First-principles data

1. Hf5CN4 (space group I4/m): DFT-r2SCAN volume 11.8 Å³ per atom
2. Y2Pd (space group Pnma): DFT-PBEsol volume 24.4 Å³ per atom
3. lithium scandate (LiScO2) (space group R-3m): DFT-r2SCAN volume 10.1 Å³ per atom
4. Li2Y14IrO14I18Cl (space group P-1): DFT-r2SCAN volume 26.0 Å³ per atom